Calculated properties

An O atom (bonded to 1 In and 2 Ga; 2.74 Å from the defect) at an O vacancy (charge 0; the missing O was bonded to 2 In and 1 Ga; nearest metals Ga at 1.2 Å, In at 1.8 Å, In at 2.6 Å, Ga at 3.3 Å and Zn at 3.6 Å) in reduced-density amorphous InGaZnO4 (ρ = 5.53 g cm⁻³) was studied in r2SCAN meta-GGA (remark: not checked against measurements; a learned potential made the glass; with the core hole its sign may differ), where its initial-state contribution to the O 1s binding energy shift from the average over O atoms in the defect-free film equals -0.49 eV and its initial-state chemical shift of the O 1s XPS binding energy from the same atom's defect-free value equals -0.17 eV.